Computed values

monoclinic HfO2, complex formed by an O interstitial and an O interstitial, charge +1, spin 1/2, about C1 symmetry, nucleus: O with 3 Hf at 2.05 to 2.11 Å and 1 O at 2.25 Å, 2.25 Å from the atom with the most spin by hybrid DFT (HSE06) => isotropic ¹⁷O hyperfine constant A_iso -25.4 MHz, b(¹⁷O) in A∥ = a + 2b -19.3 MHz, ¹⁷O quadrupolar coupling constant CQ 1.19 MHz, electric field gradient asymmetry parameter 0.20, Voronoi spin population of the atom 0.110 electrons, spin-up minus spin-down s occupation in the atom's PAW sphere 0.004 electrons
α-quartz SiO2, complex formed by the O vacancy and Hf substituting for Si, charge -1, spin 1/2, about C1 symmetry, nucleus: O with 2 Si at 1.61 to 1.62 Å, 3.5 Å from the atom with the most spin by PBEsol on HSE06 geometries (remark: a lower, rearranged state exists) => isotropic ¹⁷O hyperfine constant A_iso -27.0 MHz, b(¹⁷O) in A∥ = a + 2b -0.87 MHz, ¹⁷O quadrupolar coupling constant CQ -5.09 MHz, Voronoi spin population of the atom 0.040 electrons
InGaZnO4 [P2/m, #10], complex formed by an O interstitial and an interstitial H atom, Ga and Zn ordered in rows, charge 0, spin 1/2, about C1 symmetry, nucleus: O with 1 H at 0.97 Å, 1 Ga at 1.86 Å and 2 Zn at 1.97 to 2.20 Å, part of the defect, 2.23 Å from the atom with the most spin by r2SCAN on HSE06 geometries (remark: this charge is never the stable one; in a test radical the isotropic part was over 25% off the all-electron value) => isotropic ¹⁷O hyperfine constant A_iso -41.8 MHz, b(¹⁷O) in A∥ = a + 2b -26.6 MHz
zincite (ZnO), Fe substituting for Zn, charge +1, spin 5/2, about C3v symmetry, nucleus: O with 4 Zn at 1.96 to 2.00 Å, 3.21 Å from the atom with the most spin by DD-PBE0 on HSE06 geometries => isotropic ¹⁷O hyperfine constant A_iso 0.49 MHz, b(¹⁷O) in A∥ = a + 2b -0.26 MHz, ¹⁷O quadrupolar coupling constant CQ 0.20 MHz, Voronoi spin population of the atom -0.001 electrons
alpha-Al2O3 [R-3c], Sb on Al's site, charge -3, spin 1/2, about C1 symmetry, nucleus: O with 3 Al at 1.80 to 1.86 Å and 1 Sb at 2.12 Å, 2.12 Å from the atom with the most spin by r2SCAN on HSE06 geometries (remark: this charge is never the stable one; in a test radical the isotropic part was over 25% off the all-electron value) => isotropic ¹⁷O hyperfine constant A_iso -69.0 MHz, b(¹⁷O) in A∥ = a + 2b -11.2 MHz
monoclinic ZrO2 [P21/c], Fe on Zr's site, charge +1, spin 5/2, about C1 symmetry, nucleus: O with 1 Fe at 2.07 Å and 3 Zr at 2.11 to 2.24 Å, 2.07 Å from the atom with the most spin by r2SCAN on HSE06 geometries (remark: in a test radical the isotropic part was over 25% off the all-electron value) => isotropic ¹⁷O hyperfine constant A_iso -14.7 MHz, b(¹⁷O) in A∥ = a + 2b -3.39 MHz
HfZrO4 [Pc], Fe on Hf's site, polar orthorhombic phase, Hf and Zr in alternate (001) planes, charge -1, spin 5/2, about C1 symmetry, nucleus: O with 2 Zr at 2.10 to 2.23 Å, 1 Fe at 2.17 Å and 1 Hf at 2.24 Å, 2.17 Å from the atom with the most spin by DD-PBE0 on HSE06 geometries => isotropic ¹⁷O hyperfine constant A_iso -8.57 MHz, b(¹⁷O) in A∥ = a + 2b -2.73 MHz, ¹⁷O quadrupolar coupling constant CQ -1.71 MHz, Voronoi spin population of the atom 0.085 electrons
beta-Ga2O3, complex formed by the Ga vacancy and Si substituting for Ga, charge -1, spin 1/2, on the Ga site with 4 O at a mean 1.84 Å and the Ga site with 4 O at a mean 1.84 Å, about Cs symmetry, nucleus: O with 4 Ga at 1.87 to 2.12 Å, 2.56 Å from the atom with the most spin, mean of 2 alike by r2SCAN on HSE06 geometries (remark: this charge is never the stable one; in a test radical the isotropic part was over 25% off the all-electron value) => isotropic ¹⁷O hyperfine constant A_iso -6.97 MHz, b(¹⁷O) in A∥ = a + 2b -8.29 MHz
bixbyite In2O3, Cu substituting for In, charge 0, spin 1, on the In site with 6 O at a mean 2.18 Å, about S6 symmetry, nucleus: O with 1 Cu at 2.06 Å and 3 In at 2.16 to 2.22 Å, 2.06 Å from the atom with the most spin, mean of 6 alike by r2SCAN on HSE06 geometries (remark: in a test radical the isotropic part was over 25% off the all-electron value) => isotropic ¹⁷O hyperfine constant A_iso -25.8 MHz, b(¹⁷O) in A∥ = a + 2b -13.0 MHz